| Crystal | System | Functional | Remark | C_Q(¹⁷O) [MHz] |
|---|---|---|---|---|
| amorphous InGaZnO4 (cooled at 270 K/ps) | O atom (bonded to 1 In, 1 Ga and 2 Zn; 3.67 Å from the defect) at an O vacancy (charge 0; the missing O was bonded to 2 In and 1 Ga; nearest metals Ga at 1.6 Å, In at 1.7 Å, In at 2.5 Å, In at 3.5 Å and In at 3.5 Å) | HSE06 on r2SCAN geometries | such values missed their lab check; a learned potential made the glass | -1.95 |